Relaxed structures from a DFT study of Al on B's site next to C on B's site in BN (P63/mmc); at the measured lattice

They can include metastable forms, forms that only their symmetry keeps from distorting, and reference structures, such as a clean host or a free molecule. Many lattices were held, and may come from another functional. Learned potentials proposed many of the starting structures, and made any amorphous part.

A supercell with the defect (1 Al, 82 B, 1 C and 84 N atoms, charge -1), relaxed in r2SCAN:
168
Lattice="-8.764 6.5056 -6.661 -8.764 6.5056 6.661 8.764 6.5056 -6.661" pbc="T T T"
N -0.151 11.536 -11.655
B -1.412 12.235 -11.618
N -1.414 13.686 -11.609
N -6.226 12.315 -8.368
B -6.221 13.762 -8.407
N -4.968 14.484 -8.35
N -6.217 16.655 -8.379
B -6.232 9.426 -8.293
B -3.724 9.423 -8.285
B -1.219 9.42 -8.326
B 1.287 9.421 -8.336
B 3.792 9.419 -8.334
N -4.977 10.146 -8.296
N -2.473 10.144 -8.313
N 0.032 10.143 -8.331
N 2.537 10.142 -8.319
B -4.978 11.593 -8.323
B -2.471 11.589 -8.316
B 0.036 11.588 -8.32
N -3.723 12.313 -8.317
N -1.219 12.311 -8.314
B -3.721 13.758 -8.318
B -1.217 13.756 -8.304
N -2.469 14.481 -8.301
B -4.971 15.929 -8.338
N -8.826 13.608 -5.253
N -10.189 15.964 -5.319
B -8.934 16.595 -5.156
B -7.654 14.38 -5.134
N -7.67 15.849 -5.149
B -6.427 16.568 -5.053
N -6.417 5.01 -5.005
N -3.91 5.007 -4.986
N -1.407 5.005 -4.996
N 1.093 5.001 -5.003
N 3.601 4.98 -4.964
B -7.667 5.742 -4.98
B -5.165 5.728 -4.981
B -2.66 5.731 -4.979
B -0.159 5.728 -5.011
B 2.348 5.712 -4.999
N -7.668 7.188 -4.953
N -5.16 7.173 -4.966
N -2.656 7.173 -5
N -0.154 7.17 -5.035
N 2.347 7.158 -5.022
N 4.845 7.172 -4.959
B -6.409 7.898 -4.951
B -3.906 7.894 -4.969
B -1.407 7.894 -5.007
B 1.096 7.888 -5.033
B 3.592 7.886 -4.994
N -3.905 9.34 -4.98
N -1.405 9.34 -5.032
N 1.095 9.337 -5.037
N 3.586 9.33 -4.984
B -5.155 10.063 -4.958
B -2.655 10.062 -5.005
B -0.157 10.06 -5.031
B 2.34 10.06 -4.997
N -5.15 11.507 -4.968
N -2.653 11.509 -5.009
N -0.157 11.508 -5.022
B -8.888 12.232 -4.999
B -6.404 12.231 -4.959
B -3.904 12.234 -4.989
B -1.407 12.232 -5.012
N -6.386 13.676 -4.994
N -3.898 13.68 -4.991
N -1.404 13.679 -5.002
B -5.152 14.403 -4.997
B -2.655 14.405 -4.994
N -5.162 15.851 -5.015
N 6.083 5.009 -4.913
B 4.846 5.726 -4.937
B -8.925 7.909 -4.946
B 6.1 7.899 -4.946
N -6.406 9.339 -4.94
N -8.929 9.356 -4.93
B -10.185 10.091 -4.913
B -7.659 10.059 -4.917
N -10.198 11.544 -4.882
N -7.647 11.489 -4.908
B 0.041 7.266 -1.866
N -1.18 7.995 -1.889
B -1.202 9.416 -1.868
N 0.051 10.157 -1.852
N 0.035 5.811 -1.759
N 1.307 7.982 -1.849
B 1.295 9.426 -1.809
N -2.466 10.138 -1.764
B 0.038 11.59 -1.75
B -2.473 2.911 -1.685
B 0.028 2.914 -1.677
N -3.723 3.63 -1.679
N -1.219 3.629 -1.706
N 1.282 3.64 -1.664
B -1.234 5.087 -1.707
B 1.276 5.091 -1.707
B -6.226 9.418 -1.663
B -3.722 9.399 -1.694
N -4.979 10.142 -1.693
B -14.988 11.592 -1.67
B -7.482 11.588 -1.664
B -4.977 11.582 -1.691
B -2.47 11.574 -1.725
N -8.734 12.313 -1.658
N -6.23 12.309 -1.674
N -3.724 12.305 -1.689
N -1.218 12.308 -1.722
B -3.725 13.749 -1.68
B -8.734 13.759 -1.672
B -6.229 13.755 -1.68
B -1.221 13.751 -1.685
N -9.985 14.482 -1.651
N -7.481 14.48 -1.679
N -4.977 14.475 -1.675
N -2.473 14.472 -1.677
B -6.215 5.087 -1.63
B -3.7 5.09 -1.641
N -7.478 5.805 -1.64
N -4.972 5.805 -1.59
N -2.465 5.789 -1.627
B -7.474 7.251 -1.645
B -4.952 7.262 -1.618
N -8.732 7.974 -1.639
N -6.229 7.975 -1.648
N -3.728 7.981 -1.585
B -11.234 9.421 -1.633
B -8.731 9.419 -1.64
N -12.484 10.146 -1.635
N -9.984 10.144 -1.631
N -7.483 10.143 -1.647
B -12.486 11.592 -1.622
B -9.983 11.591 -1.64
N -13.737 12.317 -1.624
N -11.236 12.314 -1.624
B -13.739 13.762 -1.604
B -11.235 13.761 -1.629
N -14.992 14.484 -1.621
N -12.489 14.484 -1.599
B -2.403 7.272 -1.244
Al -1.603 7.76 0.72
B -2.643 10.066 1.63
N -2.669 2.841 1.734
B -3.93 3.539 1.736
N -6.427 5.007 1.704
B -7.678 5.725 1.677
N -7.674 7.171 1.696
B -8.926 7.898 1.675
B -6.445 7.908 1.75
N -11.423 9.344 1.67
N -8.925 9.342 1.676
N -6.432 9.34 1.732
B -5.176 10.039 1.733
B -12.679 10.068 1.668
B -10.177 10.069 1.673
B -7.681 10.068 1.688
N -3.95 4.979 1.818
B -5.18 5.716 1.786
N -5.186 7.191 1.838
N -3.935 9.266 1.77
B -2.728 5.725 1.864
C -3.974 7.863 1.908
N -2.858 7.174 1.974
N -7.474 5.811 4.977
B -7.48 7.253 5.012
N -8.732 7.972 4.995
